{"compound": "Cd₂MgS₆Zn₃", "space_group": "P1", "method": "PBEsol", "ε(0)": 8.9}
{"compound": "Cs₂F₅Zn", "space_group": "P4/mmm", "method": "LDA", "remark": "without LO-TO splitting", "highest optical phonon frequency at Γ [cm-1]": 464}
{"compound": "stannite Ag₂CdS₄Sn", "system": "on the lattice of Ag2ZnSnS4", "method": "PBEsol", "calculated band gap Eg [eV]": 0.20}
{"compound": "CrN₃Y₂", "space_group": "C2/m", "method": "r2SCAN", "magnetic moment [μB/atom]": 0.00}
{"compound": "HfMoRhZr", "space_group": "P4mm", "method": "r2SCAN", "volume per atom [Å3/atom]": 17.8}
{"compound": "Ru₃Zr₅", "space_group": "P4/mmm", "system": "-1.5% uniaxial strain along [110]", "method": "CHGNet 0.3.0 (machine-learned potential)", "remark": "without LO-TO splitting", "highest optical phonon frequency at Γ [cm-1]": 172}
{"compound": "Ti3W2Zn", "space_group": "Cmmm", "method": "PBEsol", "lowest zone-centre optic mode frequency (negative when imaginary) [cm-1]": 109.5, "total EPC strength λ": 0.633, "electron mean free path at 300 K [nm]": 3.451}
{"compound": "Cd₂MgO₃", "space_group": "Immm", "method": "PBEsol", "remark": "without LO-TO splitting", "highest optical phonon frequency at Γ [cm-1]": 443}
{"compound": "CrNZr₂", "space_group": "R-3m", "method": "r²SCAN-L", "DOS near EF (about ±0.2 eV) [states/eV per atom]": 0.873, "mean Fermi velocity ⟨vF⟩ [10⁵ m/s]": 2.732, "spin polarization near the Fermi level [%]": -6.40, "largest local spin magnetic moment μ_spin [μ_B]": 3.581}
{"compound": "NY₃Zn", "space_group": "Pm-3m", "system": "on the lattice of MgY3N", "method": "TM", "DOS near EF (about ±0.2 eV) [states/eV per atom]": 1.015}
{"compound": "Mg2AgGaTe4", "space_group": "I-42m", "system": "+1.5% uniaxial strain along [001]", "method": "LDA", "strain energy per atom [meV per atom]": 0.573, "uniaxial tensile stress (negative in compression) [GPa]": 0.429}
{"compound": "La₂SnZn₂", "space_group": "Immm", "method": "PET-OMat-S (machine-learned potential)", "volume per atom [Å3/atom]": 25.9}